reaction SiF* + H* → HF* + Si* on Rh(100) by optB88-vdW//rev-vdW-DF2 (remark: the same calculation in rev-vdW-DF2 missed its lab check) -> Ea relative to separately adsorbed reactants 2.19 eV
reaction MoH2Cp2* + H* → MoHCp2* + H2* on Mo(321) precovered with 10.8 H per nm², A = 1.67 nm² by rev-vdW-DF2 (remark: this method missed its lab check on clean surfaces' barriers; an adsorbate's ring lies on the surface, and has nearly left its metal; the barrier may be too high, as the path starts above the reactants' lowest state) -> Ea relative to separately adsorbed reactants 2.25 eV
surface step CH3CH* + O* → CH3C* + OH* on the (100) face of iridium by rev-vdW-DF2 (remark: this method missed its lab check; a lower minimum lies just before the saddle) -> Ea relative to separately adsorbed reactants 0.37 eV
the reaction Ni(Me-amd)* + H* → Ni* + HMe-amd* on Ni/Si-terminated NiSi(010) (axes b < a < c), HMe-amd: N,N'-dimethylacetamidine, Me-amd: N,N'-dimethylacetamidinate by RPBE//rev-vdW-DF2 (remark: the saddle is only one stage's, and another may be higher; DFT didn't follow the whole path) -> Ea relative to separately adsorbed reactants 1.10 eV